DFT results

Ti3Ta2NbFe3Ru3 [Cmm2] / r²SCAN+rVV10 / magnetic moment: 0.2 μB/atom